DFT results

Formula  Case  Theory  Remark  Result
the reaction CHCHC(CHC)CHC* → CCHCCHC* + C2H2* on Ni(111)  -  RPBE//rev-vdW-DF2  -  reaction barrier measured from the adsorbed reactant 0.90 eV
reaction Mo((CH3)3CN)2(N(CH3)2)2* → Mo((CH3)3CN)2(N(CH3)2)* + N(CH3)2* on Mo(110) precovered with 3.4 C2H5 per nm²  A = 1.75 nm²  r2SCAN+rVV10//rev-vdW-DF2  the same calculation in rev-vdW-DF2 missed its lab check on clean surfaces' barriers; the layer rearranges into a higher form than its reference, and a lower one may exist; the barrier may be too high, as the path starts above the reactants' lowest state  reaction barrier measured from the adsorbed reactant 0.59 eV
reaction Ni(tmeda)* → Ni* + tmeda* on Si-terminated NiSi2(111)  tmeda: tetramethylethylenediamine  optB88-vdW//rev-vdW-DF2  the same calculation in rev-vdW-DF2 missed its lab check  reaction barrier measured from the adsorbed reactant 0.46 eV
dissociation of adsorbed SiH2Cl into adsorbed SiH2 and Cl on the Co/Si-terminated CoSi(100) surface  -  optB88-vdW//rev-vdW-DF2  the same calculation in rev-vdW-DF2 missed its lab check; the top lies below the separated reactants or products  reaction barrier measured from the adsorbed reactant 0.12 eV
the reaction SiH* → H* + Si* on W(110)  -  RPBE//rev-vdW-DF2  the saddle is mainly another motion than the bond's breaking  reaction barrier measured from the adsorbed reactant 0.38 eV
dissociation of adsorbed H2O into adsorbed OH and H on F-precovered Ir(111) (13.6 F atoms per nm²)  A = 1.03 nm²  r2SCAN+rVV10//rev-vdW-DF2  the same calculation in rev-vdW-DF2 missed its lab check on clean surfaces' barriers  reaction barrier measured from the adsorbed reactant 2.12 eV; activation barrier for the back reaction starting from separately adsorbed products 0.70 eV; transition-state energy relative to that on the clean surface, both referenced to the gas phase -0.36 eV
reaction BC* → B* + C* on Si-terminated C54-TiSi2(111)  -  RPBE//rev-vdW-DF2  the saddle has no imaginary mode on a rigid slab; the surface itself rearranges  reaction barrier measured from the adsorbed reactant 1.67 eV
Rh(CH3)Cl2* fragmentation step giving RhCl2* + CH3* on an Rh(111) slab  -  RPBE//rev-vdW-DF2  -  reaction barrier measured from the adsorbed reactant 0.49 eV
dissociation of adsorbed Ti(NH3)F into adsorbed Ti(NH2)F and H on the N/Ti-terminated TiN(100) surface  -  optB88-vdW//rev-vdW-DF2  the same calculation in rev-vdW-DF2 missed its lab check  reaction barrier measured from the adsorbed reactant 0.48 eV
dissociation of adsorbed SiF3CH3 into adsorbed CH3 and SiF3 on the Si-terminated (112) surface of tetragonal MoSi2  -  RPBE//rev-vdW-DF2  the reactant is unbound in this method, so this means little  reaction barrier measured from the adsorbed reactant 1.82 eV
surface reaction SiH3SiH2SiH2_ads → SiH2SiH2_ads + SiH3_ads on Mo3Si(110), Si termination  -  optB88-vdW//rev-vdW-DF2  the same calculation in rev-vdW-DF2 missed its lab check; an adsorbate has partly split  reaction barrier measured from the adsorbed reactant 0.28 eV
the reaction AlHI2* → AlI2* + H* on Al/Ir-terminated IrAl(110)  -  optB88-vdW//rev-vdW-DF2  the same calculation in rev-vdW-DF2 missed its lab check; a bond is so stretched that an adsorbate may be little more than its pieces  reaction barrier measured from the adsorbed reactant 0.21 eV
Ta(NH2)Br5*-to-Ta(HBr)(NH)Br4* step on an ε-TaN(10-11) slab terminated by N atoms  -  rev-vdW-DF2  this method missed its lab check; the barrier may be far too high, as the path may not begin at the reactant's lowest pose  reaction barrier measured from the adsorbed reactant 2.04 eV
decomposition of adsorbed SiCl3N(C(CH3)(NCH3))(CH3) to adsorbed Me-amd and SiCl3 on Ni-terminated δ-phase Ni2Si(100) (lattice parameters b < a < c)  Me-amd: N,N'-dimethylacetamidinate  optB88-vdW//rev-vdW-DF2  the same calculation in rev-vdW-DF2 missed its lab check; a lower, chelated state may have been missed; DFT didn't follow the whole path; further bonds break past the saddle  reaction barrier measured from the adsorbed reactant 0.44 eV
the reaction Si(CH3)(OC(CH3)(CHC(CH3)(O)))* → SiOC(CH3)(CHC(CH3)(O))* + CH3* on Co(0001)  -  optB88-vdW//rev-vdW-DF2  the same calculation in rev-vdW-DF2 missed its lab check  reaction barrier measured from the adsorbed reactant 1.73 eV
surface reaction Ru(PF3)4_ads → Ru(PF3)3_ads + PF3_ads over Ru(0001)  -  RPBE//rev-vdW-DF2  the saddle has no imaginary mode on a rigid slab  reaction barrier measured from the adsorbed reactant 0.07 eV
the reaction RhH(PF3)3* → RhH(PF3)2* + PF3* on Si-terminated MnP-type RhSi(011) (axes b < a < c)  -  RPBE//rev-vdW-DF2  -  reaction barrier measured from the adsorbed reactant 0.47 eV
O loss from adsorbed MoO2(NH) to give MoO(NH)* and O* on β-Mo2N(001) with Mo/N termination  -  r2SCAN+rVV10//rev-vdW-DF2  the same calculation in rev-vdW-DF2 missed its lab check; the saddle has no imaginary mode on a rigid slab  reaction barrier measured from the adsorbed reactant 0.93 eV
surface reaction SiFI* → SiF* + I* on the Si-terminated IrSi(011) surface (axes b < a < c)  -  RPBE//rev-vdW-DF2  the saddle has no imaginary mode on a rigid slab  reaction barrier measured from the adsorbed reactant 0.46 eV
dissociation of adsorbed CH2CCHCCH into adsorbed CH2CCHCC and H on the Al/Rh-terminated RhAl(110) surface  -  RPBE//rev-vdW-DF2  -  reaction barrier measured from the adsorbed reactant 1.21 eV; E_TS relative to the gas-phase reactant -0.67 eV
CH2NH2_ads → CHNH2_ads + H_ads on silicon-terminated CoSi2(111)  -  rev-vdW-DF2  this method missed its lab check  reaction barrier measured from the adsorbed reactant 0.51 eV
Co(PF3)* ⟶ Co* + PF3* dissociation on the mixed Al/Co-terminated (110) facet of CoAl  -  r2SCAN+rVV10//rev-vdW-DF2  the same calculation in rev-vdW-DF2 missed its lab check; the energy of spin polarization is rev-vdW-DF2's; the saddle has no imaginary mode on a rigid slab; may be too high, as its change with spin is borrowed; an earlier saddle may be higher; the saddle is mainly another motion than the bond's breaking; the slab's lower magnetic state isn't used; the top lies below the separated reactants or products  reaction barrier measured from the adsorbed reactant -0.01 eV
reaction Al(CH3CH(CH2)CH3)(iPr-amd)* → Al(iPr-amd)* + CH3CH(CH2)CH3* on Al-terminated θ-CuAl2(001)  iPr-amd: N,N'-diisopropylacetamidinate  optB88-vdW//rev-vdW-DF2  the same calculation in rev-vdW-DF2 missed its lab check; the saddle has no imaginary mode on a rigid slab  reaction barrier measured from the adsorbed reactant 0.95 eV
reaction SiHBr* → SiH* + Br* on Si-terminated ZrSi2(021) (axes c < a < b)  -  rev-vdW-DF2  this method missed its lab check  reaction barrier measured from the adsorbed reactant 0.21 eV